- SiHF adsorbed on Mo(111): rev-vdW-DF2 (remark: some starts fell apart, so it may be short-lived) minimum adsorbate–surface F–Mo distance 2.32 angstrom, minimum adsorbate–surface Si–Mo distance 2.52 angstrom, minimum adsorbate–surface H–Mo distance 1.91 angstrom, F-Si bond length of the adsorbed species 1.75 angstrom, Si-H bond length of the adsorbed species 1.66 angstrom